Simulation summary

Formula & Space group & Case & Theory & Remark & γ$_{surf}$ [J/m²] \\
\hline
yttrium(III) selenide & Fddd, #70 & (001) surface plane, 18.1 Å thick film & PET-MAD-S 1.6 (machine-learned potential) & - & 0.56 \\
CoFeMn$_2$ & I$\bar{4}$m2, #119 & (100) surface plane, 6.9 Å thick film & SevenNet-0 (machine-learned potential) & - & 1.78 \\
NiVBaP$_2$ & I$\bar{4}$m2, #119 & (100) surface plane, 3.9 Å thick film & hybrid DFT (HSE06) & doubtful: it includes the strain energy of another functional's geometry & 1.02 \\
MgBa$_2$H$_6$ & Fm$\bar{3}$m, #225 & (111) surface plane, 18.4 Å thick film & hybrid DFT (HSE06) & - & 0.27 \\
AlWNbTi & F$\bar{4}$3m, #216 & (110) surface plane, 4.5 Å thick film & DFT-PBEsol & - & 2.33 \\
Mo$_2$W$_3$Nb & Imma, #74 & (110) surface plane, 4.0 Å thick film & r²SCAN+SOC & doubtful: it includes the strain energy of another functional's geometry & 3.33 \\
Sn$_4$MnTe$_5$ & I4, #79 & (110) surface plane, 13.8 Å thick film & r²SCAN+rVV10 & not the ground state; doubtful: it includes the strain energy of another functional's geometry & 0.37 \\
BiZnSrSb & I4/mmm, #139 & (100) surface plane, 11.2 Å thick film & PET-OMat-S (machine-learned potential) & doubtful: the cell's symmetry or starting geometry may have kept it from a lower structure & 0.47 \\
MgRh2Si & Cmcm & (001) surface, 17.5 Å film & r²SCAN+rVV10 & doubtful: it includes the strain energy of another functional's geometry & 2.28 \\
Co3B & Pnma & (100) surface, 10.2 Å film & DFT-PBEsol & - & 3.23 \\
Zn$_2$Pd$_3$Nb & P4/mmm, #123 & (110) surface plane, 4.0 Å thick film & DFT-PBEsol & - & 1.92 \\
Ru$_5$Nb & Cmmm, #65 & (100) surface plane, 3.8 Å thick film & DFT-PBEsol & - & 3.15 \\
diniobium carbide & P$\bar{3}$m1, #164 & (10$\bar{1}$0) surface plane, 5.4 Å thick film & DFT (LDA) & doubtful: it includes the strain energy of another functional's geometry & 3.39 \\
ZnPt$_2$Fe & P4/mmm, #123 & (110) surface plane, 5.9 Å thick film & hybrid DFT (HSE06) & doubtful: it includes the strain energy of another functional's geometry & 1.80 \\
IrPdSi2 & P21/m & (010) surface, 10.5 Å film & DFT (r2SCAN) & - & 1.94 \\
ScLaP$_2$ & R$\bar{3}$m, #166 & (11$\bar{2}$0) surface plane, 11.9 Å thick film & DFT-PBEsol & - & 1.38 \\
CuYO$_3$ & Pnma, #62 & (100) surface plane, 12.4 Å thick film & PBEsol+U & doubtful: it includes the strain energy of another functional's geometry & 1.07 \\
CrNbTe$_5$ & P2$_1$/m, #11 & (001) surface plane, 20.1 Å thick film & PET-OMat-S (machine-learned potential) & - & 0.28 \\
orthorhombic perovskite zinc metagermanate & - & (100) surface plane, 10.1 Å thick film & r²SCAN+SOC & doubtful: it includes the strain energy of another functional's geometry & 1.20 \\
AlAu$_4$ & Cmmm, #65 & (010) surface plane, 9.7 Å thick film & PET-OMAD-S (machine-learned potential) & - & 1.03 \\
BiAgSTe & P4/nmm, #129 & (100) surface plane, 4.7 Å thick film & DFT (r2SCAN) & - & 0.15 \\
TiHfSi & P4/nmm, #129 & (001) surface plane, 14.5 Å thick film & DFT-PBEsol & - & 2.15 \\
BaAuO2 & P63/mmc & (11-20) surface, 8.4 Å film & DFT (r2SCAN) & - & 0.43 \\
Sc8Hf2Zr & P-1 & (100) surface, 15.8 Å film & DFT (r2SCAN) & - & 1.26 \\